Relaxed structures from a DFT study of a neutral Sc atom on In's site in clean InN(0001)-2×2 with In adatoms

They can include metastable forms and reference structures, such as a clean host or a free molecule. Learned potentials proposed many of the starting structures, and made any amorphous part.

A slab (B3F9H9In62N60Sc, net moment 1 μB), relaxed in r2SCAN+rVV10 with the first 45 atoms held:
144
Lattice="12.2549 0 0 -6.1275 10.6131 0 0 0 30" pbc="T T F"
F 0.753 0.077 6
F 2.754 1.078 6
F 8.748 2.382 6
F 6.88 3.615 6
F 8.882 4.616 6
F 2.62 5.92 6
F 0.753 7.153 6
F 2.754 8.154 6
F -3.507 9.457 6
B 2.042 0 6.457
B 8.17 3.538 6.457
B 2.042 7.075 6.457
H 8.17 0 6.987
H -1.021 1.769 6.987
H 5.106 1.769 6.987
H 2.042 3.538 6.987
H -1.021 5.307 6.987
H 5.106 5.307 6.987
H -4.085 7.075 6.987
H -1.021 8.844 6.987
H 5.106 8.844 6.987
N 2.042 0 7.997
N 8.17 0 7.997
N -1.021 1.769 7.997
N 5.106 1.769 7.997
N 2.042 3.538 7.997
N 8.17 3.538 7.997
N -1.021 5.307 7.997
N 5.106 5.307 7.997
N -4.085 7.075 7.997
N 2.042 7.075 7.997
N -1.021 8.844 7.997
N 5.106 8.844 7.997
In 4.085 0 8.685
In 10.213 0 8.685
In 1.021 1.769 8.685
In 7.149 1.769 8.685
In -2.042 3.538 8.685
In 4.085 3.538 8.685
In 1.021 5.307 8.685
In 7.149 5.307 8.685
In -2.043 7.075 8.685
In 4.085 7.075 8.685
In -5.106 8.844 8.685
In 1.021 8.844 8.685
N 4.093 0 10.849
N 10.211 0.003 10.835
N 1.017 1.779 10.843
N 7.144 1.76 10.847
N -2.034 3.535 10.847
N 4.083 3.539 10.836
N 1.021 5.297 10.846
N 7.142 5.314 10.843
N -2.043 7.077 10.834
N 4.093 7.071 10.847
N 7.147 8.838 10.846
N 1.017 8.851 10.841
In 2.04 0.005 11.531
In 8.168 3.541 11.527
In -1.019 5.306 11.545
In 2.04 7.078 11.53
In 5.106 8.843 11.543
In -1.016 1.769 11.556
In 5.105 1.77 11.553
In 2.041 3.534 11.563
In 5.108 5.304 11.56
In 8.168 7.072 11.552
In -1.017 8.845 11.554
In 2.039 10.609 11.554
N 2.035 0.011 13.701
N -1.012 1.766 13.715
N 5.105 1.774 13.713
N 2.042 3.532 13.724
N 8.166 3.546 13.695
N -1.019 5.31 13.699
N 5.111 5.301 13.721
N 2.037 7.085 13.697
N 8.169 7.07 13.709
N -1.012 8.843 13.712
N 5.104 8.845 13.695
N 2.039 10.605 13.713
In 1.02 1.768 14.443
In 7.154 1.772 14.386
In -2.043 3.541 14.38
In 4.086 3.537 14.418
In 1.021 5.315 14.395
In 7.153 5.307 14.427
In -2.041 7.075 14.394
In 4.081 7.079 14.385
In 1.022 8.842 14.436
In 7.145 8.845 14.382
In -2.047 10.61 14.383
In 4.084 10.609 14.394
N 7.152 1.77 16.548
N -2.041 3.543 16.533
N -2.036 7.07 16.547
N 4.083 7.078 16.54
N 7.142 8.843 16.536
N -2.047 10.606 16.543
N 4.082 10.608 16.546
N 1.034 1.807 16.644
N 4.039 3.532 16.593
N 1.045 5.268 16.553
N 7.149 5.313 16.615
N 1.023 8.838 16.626
In 5.109 1.756 17.227
In 11.189 1.769 17.247
In 8.194 3.519 17.245
Sc 2.039 3.562 17.222
In 5.076 5.314 17.237
In -4.081 10.584 17.238
In 8.188 0.023 17.261
In -1.008 5.304 17.255
In 2.058 7.031 17.259
In -4.063 7.113 17.254
In -1.054 8.839 17.26
In 5.104 8.842 17.268
N 5.126 1.727 19.371
N 11.169 1.764 19.432
N 8.2 3.532 19.43
N 2.054 3.556 19.35
N -1.01 5.304 19.359
N 5.081 5.312 19.444
N 2.065 7.032 19.443
N -4.053 7.125 19.437
N 5.097 8.836 19.367
N -4.094 10.574 19.423
N 8.181 0.035 19.453
N -1.06 8.849 19.451
In 0.993 1.766 19.769
In 7.165 5.332 19.815
In 1.025 8.831 19.815
In 4.086 3.509 20.043
In 7.185 1.805 20.225
In -2.097 10.59 20.238
In -2.028 3.545 20.281
In 1.026 5.292 20.284
In -2.031 7.062 20.277
In 4.079 7.083 20.304
In 7.131 8.837 20.293
In 4.086 10.601 20.291
In 5.173 1.648 22.236
In -1.011 5.307 22.251
In 5.11 8.854 22.268

A slab (B3F9H9In62N60Sc), relaxed in r2SCAN+rVV10 with the first 45 atoms held:
144
Lattice="12.2549 0 0 -6.1275 10.6131 0 0 0 30" pbc="T T F"
F 0.753 0.077 6
F 2.754 1.078 6
F 8.748 2.382 6
F 6.88 3.615 6
F 8.882 4.616 6
F 2.62 5.92 6
F 0.753 7.153 6
F 2.754 8.154 6
F -3.507 9.457 6
B 2.042 0 6.457
B 8.17 3.538 6.457
B 2.042 7.075 6.457
H 8.17 0 6.987
H -1.021 1.769 6.987
H 5.106 1.769 6.987
H 2.042 3.538 6.987
H -1.021 5.307 6.987
H 5.106 5.307 6.987
H -4.085 7.075 6.987
H -1.021 8.844 6.987
H 5.106 8.844 6.987
N 2.042 0 7.997
N 8.17 0 7.997
N -1.021 1.769 7.997
N 5.106 1.769 7.997
N 2.042 3.538 7.997
N 8.17 3.538 7.997
N -1.021 5.307 7.997
N 5.106 5.307 7.997
N -4.085 7.075 7.997
N 2.042 7.075 7.997
N -1.021 8.844 7.997
N 5.106 8.844 7.997
In 4.085 0 8.685
In 10.213 0 8.685
In 1.021 1.769 8.685
In 7.149 1.769 8.685
In -2.042 3.538 8.685
In 4.085 3.538 8.685
In 1.021 5.307 8.685
In 7.149 5.307 8.685
In -2.043 7.075 8.685
In 4.085 7.075 8.685
In -5.106 8.844 8.685
In 1.021 8.844 8.685
N 4.094 0 10.846
N 10.212 0.002 10.833
N 1.017 1.779 10.842
N 7.144 1.76 10.846
N -2.035 3.536 10.844
N 4.084 3.539 10.835
N 1.02 5.296 10.846
N 7.141 5.315 10.842
N -2.044 7.077 10.833
N 4.095 7.072 10.846
N 7.146 8.837 10.843
N 1.017 8.852 10.84
In 2.041 0.003 11.529
In 8.168 3.541 11.529
In -1.021 5.306 11.547
In 2.041 7.078 11.528
In 5.107 8.843 11.547
In -1.017 1.77 11.555
In 5.107 1.768 11.558
In 2.04 3.534 11.565
In 5.11 5.306 11.566
In 8.167 7.072 11.555
In -1.018 8.845 11.555
In 2.04 10.61 11.555
N 2.038 0.008 13.692
N -1.011 1.767 13.71
N 5.083 1.809 13.715
N 2.085 3.531 13.726
N 8.166 3.545 13.692
N -1.019 5.309 13.697
N 5.091 5.266 13.727
N 2.037 7.084 13.691
N 8.166 7.065 13.709
N -1.015 8.846 13.71
N 5.103 8.844 13.699
N 2.038 10.61 13.709
In 4.085 0.009 14.383
In 10.212 -0.001 14.397
In 1.028 1.774 14.428
In 7.14 1.773 14.385
Sc 4.085 3.536 14.379
In 10.209 3.539 14.386
In 1.027 5.303 14.383
In 7.142 5.303 14.428
In -2.042 7.075 14.397
In 4.084 7.068 14.382
In -5.105 8.847 14.387
In 1.023 8.842 14.432
N 4.084 0.002 16.536
N 10.212 -0.001 16.547
N 7.147 1.77 16.538
N -2.043 3.538 16.537
N 4.084 3.538 16.466
N 1.021 5.308 16.535
N -2.043 7.075 16.546
N 4.084 7.076 16.534
N 7.147 8.844 16.539
N 1.023 1.77 16.61
N 7.149 5.308 16.61
N 1.022 8.847 16.611
In 5.099 1.779 17.24
In 2.07 3.569 17.241
In 5.067 5.297 17.237
In 8.184 0.031 17.26
In 11.202 1.771 17.254
In 8.187 3.51 17.253
In -1.019 5.304 17.256
In 2.058 7.048 17.253
In -4.07 7.105 17.26
In -1.054 8.848 17.254
In 5.105 8.84 17.255
In -4.069 10.584 17.252
N 5.105 1.77 19.344
N 8.19 0.038 19.448
N 11.2 1.773 19.437
N 8.189 3.51 19.436
N 2.07 3.578 19.429
N -1.021 5.306 19.356
N 5.069 5.309 19.42
N 2.062 7.047 19.433
N -4.064 7.116 19.449
N -1.056 8.847 19.436
N 5.107 8.844 19.357
N -4.067 10.587 19.433
In 1.026 1.779 19.809
In 7.147 5.313 19.81
In 1.023 8.847 19.819
In 4.096 3.539 20.247
In 4.084 0.001 20.267
In 10.224 -0.001 20.259
In 7.14 1.78 20.256
In -2.043 3.54 20.277
In 1.018 5.314 20.261
In -2.031 7.072 20.264
In 4.085 7.074 20.271
In -5.112 8.857 20.267
In 5.091 1.759 22.23
In -1.02 5.289 22.239
In 5.095 8.825 22.238

A slab (B3F9H9In62N60Sc, net moment 1 μB), relaxed in r2SCAN+rVV10 with the first 45 atoms held:
144
Lattice="12.2549 0 0 -6.1275 10.6131 0 0 0 30" pbc="T T F"
F 0.753 0.077 6
F 2.754 1.078 6
F 8.748 2.382 6
F 6.88 3.615 6
F 8.882 4.616 6
F 2.62 5.92 6
F 0.753 7.153 6
F 2.754 8.154 6
F -3.507 9.457 6
B 2.042 0 6.457
B 8.17 3.538 6.457
B 2.042 7.075 6.457
H 8.17 0 6.987
H -1.021 1.769 6.987
H 5.106 1.769 6.987
H 2.042 3.538 6.987
H -1.021 5.307 6.987
H 5.106 5.307 6.987
H -4.085 7.075 6.987
H -1.021 8.844 6.987
H 5.106 8.844 6.987
N 2.042 0 7.997
N 8.17 0 7.997
N -1.021 1.769 7.997
N 5.106 1.769 7.997
N 2.042 3.538 7.997
N 8.17 3.538 7.997
N -1.021 5.307 7.997
N 5.106 5.307 7.997
N -4.085 7.075 7.997
N 2.042 7.075 7.997
N -1.021 8.844 7.997
N 5.106 8.844 7.997
In 4.085 0 8.685
In 10.213 0 8.685
In 1.021 1.769 8.685
In 7.149 1.769 8.685
In -2.042 3.538 8.685
In 4.085 3.538 8.685
In 1.021 5.307 8.685
In 7.149 5.307 8.685
In -2.043 7.075 8.685
In 4.085 7.075 8.685
In -5.106 8.844 8.685
In 1.021 8.844 8.685
N 4.095 0.001 10.848
N 10.21 0.002 10.835
N 1.017 1.78 10.843
N 7.143 1.76 10.848
N -2.036 3.535 10.845
N 4.084 3.538 10.837
N 1.021 5.295 10.847
N 7.141 5.314 10.844
N -2.043 7.078 10.834
N 4.095 7.071 10.847
N 7.146 8.837 10.844
N 1.018 8.852 10.841
In 2.04 0.004 11.526
In 8.168 3.539 11.529
In -1.02 5.306 11.543
In 2.04 7.078 11.527
In 5.106 8.844 11.543
In -1.017 1.769 11.554
In 5.107 1.769 11.56
In 2.041 3.534 11.566
In 5.109 5.306 11.565
In 8.168 7.073 11.551
In -1.016 8.845 11.553
In 2.039 10.61 11.556
N 2.036 0.009 13.691
N -1.01 1.767 13.711
N 5.083 1.811 13.724
N 2.088 3.531 13.732
N 8.166 3.544 13.696
N -1.017 5.308 13.695
N 5.088 5.265 13.732
N 2.037 7.084 13.692
N 8.168 7.068 13.707
N -1.014 8.846 13.71
N 5.102 8.845 13.695
N 2.036 10.61 13.716
In 4.083 0.006 14.375
In 10.213 -0.001 14.394
In 1.027 1.773 14.427
In 7.141 1.773 14.388
In -2.042 3.54 14.381
Sc 4.084 3.537 14.384
In 1.027 5.303 14.38
In 7.143 5.307 14.417
In -2.04 7.073 14.39
In 4.084 7.072 14.377
In -5.108 8.848 14.38
In 1.023 8.84 14.431
N -2.037 3.542 16.534
N 4.085 3.537 16.485
N 1.021 5.306 16.537
N -2.038 7.072 16.541
N 4.084 7.081 16.532
N 7.142 8.846 16.533
N -2.048 10.607 16.533
N 4.083 10.611 16.547
N 1.017 1.768 16.617
N 7.146 1.771 16.556
N 7.154 5.316 16.604
N 1.022 8.84 16.619
In 8.188 0.021 17.248
In 5.091 1.765 17.216
In 8.195 3.525 17.232
In 2.06 3.566 17.232
In 5.076 5.311 17.217
In -4.064 7.115 17.245
In -4.074 10.58 17.249
In 11.193 1.771 17.256
In -1.017 5.307 17.261
In 2.063 7.04 17.256
In -1.056 8.842 17.251
In 5.106 8.843 17.261
N 5.086 1.744 19.36
N 11.183 1.77 19.441
N 8.197 3.535 19.428
N 2.069 3.563 19.434
N -1.013 5.301 19.362
N 5.085 5.326 19.413
N 2.067 7.031 19.439
N -4.054 7.131 19.429
N -1.057 8.839 19.435
N 5.097 8.85 19.363
N -4.074 10.579 19.432
N 8.177 0.032 19.451
In 1.007 1.763 19.799
In 7.163 5.341 19.804
In 1.021 8.825 19.81
In 7.139 1.801 20.113
In 4.113 3.551 20.119
In -2.029 3.544 20.294
In 1.019 5.302 20.289
In -2.035 7.063 20.275
In 4.084 7.088 20.287
In 7.135 8.846 20.28
In -2.072 10.566 20.284
In 4.085 10.609 20.293
In 5.076 1.721 22.246
In -1.018 5.32 22.258
In 5.114 8.847 22.257

A slab (B3F9H9In62N60Sc), relaxed in r2SCAN+rVV10 with the first 45 atoms held:
144
Lattice="12.2549 0 0 -6.1275 10.6131 0 0 0 30" pbc="T T F"
F 0.753 0.077 6
F 2.754 1.078 6
F 8.748 2.382 6
F 6.88 3.615 6
F 8.882 4.616 6
F 2.62 5.92 6
F 0.753 7.153 6
F 2.754 8.154 6
F -3.507 9.457 6
B 2.042 0 6.457
B 8.17 3.538 6.457
B 2.042 7.075 6.457
H 8.17 0 6.987
H -1.021 1.769 6.987
H 5.106 1.769 6.987
H 2.042 3.538 6.987
H -1.021 5.307 6.987
H 5.106 5.307 6.987
H -4.085 7.075 6.987
H -1.021 8.844 6.987
H 5.106 8.844 6.987
N 2.042 0 7.997
N 8.17 0 7.997
N -1.021 1.769 7.997
N 5.106 1.769 7.997
N 2.042 3.538 7.997
N 8.17 3.538 7.997
N -1.021 5.307 7.997
N 5.106 5.307 7.997
N -4.085 7.075 7.997
N 2.042 7.075 7.997
N -1.021 8.844 7.997
N 5.106 8.844 7.997
In 4.085 0 8.685
In 10.213 0 8.685
In 1.021 1.769 8.685
In 7.149 1.769 8.685
In -2.042 3.538 8.685
In 4.085 3.538 8.685
In 1.021 5.307 8.685
In 7.149 5.307 8.685
In -2.043 7.075 8.685
In 4.085 7.075 8.685
In -5.106 8.844 8.685
In 1.021 8.844 8.685
N 10.212 0.004 10.836
N 1.017 1.776 10.842
N 7.146 1.761 10.844
N -2.034 3.534 10.846
N 4.082 3.54 10.836
N 1.021 5.297 10.846
N 7.144 5.314 10.841
N -2.043 7.077 10.834
N 4.093 7.074 10.845
N 7.148 8.838 10.846
N 1.017 8.852 10.841
N -2.036 10.611 10.847
In 2.041 0.003 11.538
In 5.107 1.768 11.546
In 8.168 3.54 11.529
In -1.021 5.306 11.545
In 2.041 7.078 11.529
In 5.107 8.844 11.546
In -1.017 1.769 11.564
In 2.04 3.534 11.564
In 5.11 5.307 11.555
In 8.168 7.072 11.554
In -1.017 8.845 11.555
In 2.04 10.61 11.555
N 2.014 0.048 13.71
N -0.967 1.768 13.726
N 5.106 1.771 13.698
N 2.017 3.491 13.727
N 8.169 3.545 13.694
N -1.022 5.31 13.696
N 5.111 5.302 13.711
N 2.035 7.081 13.694
N 8.166 7.073 13.71
N -1.015 8.846 13.711
N 5.105 8.846 13.698
N 2.043 10.606 13.711
In 4.073 0.003 14.381
In 10.218 0.006 14.391
Sc 1.022 1.767 14.41
In 7.149 1.772 14.387
In -2.039 3.533 14.38
In 4.076 3.535 14.391
In 1.024 5.301 14.382
In 7.151 5.305 14.431
In -2.042 7.075 14.395
In 4.081 7.077 14.385
In 1.023 8.842 14.435
In -5.103 8.856 14.382
N 4.085 0 16.535
N 10.212 -0.001 16.545
N 1.022 1.77 16.53
N 7.15 1.769 16.541
N -2.042 3.54 16.535
N 4.086 3.536 16.546
N 1.019 5.308 16.537
N -2.042 7.076 16.546
N 4.083 7.075 16.538
N 7.146 8.845 16.538
N 7.151 5.308 16.615
N 1.022 8.845 16.619
In 5.108 1.765 17.25
In 11.215 1.772 17.233
In 2.05 3.556 17.234
In 5.073 5.308 17.25
In 5.104 8.841 17.249
In -4.075 10.598 17.233
In 8.188 0.031 17.259
In 8.19 3.509 17.253
In -1.022 5.307 17.254
In 2.059 7.044 17.259
In -4.068 7.108 17.254
In -1.057 8.847 17.257
N 5.11 1.763 19.359
N 11.202 1.775 19.417
N 8.192 3.509 19.437
N 2.061 3.571 19.423
N -1.021 5.309 19.358
N 5.073 5.312 19.436
N 2.064 7.044 19.443
N -4.063 7.114 19.443
N -1.059 8.848 19.441
N 5.101 8.841 19.358
N -4.068 10.59 19.418
N 8.189 0.038 19.45
In 1.022 1.774 19.815
In 7.154 5.311 19.814
In 1.022 8.846 19.816
In 10.226 0.007 20.243
In 4.091 3.534 20.223
In -5.111 8.857 20.233
In 7.147 1.782 20.267
In -2.037 3.537 20.268
In 1.018 5.307 20.261
In -2.034 7.074 20.273
In 4.084 7.072 20.286
In -2.053 10.611 20.271
In 5.088 1.759 22.234
In -1.024 5.291 22.24
In 5.104 8.844 22.233
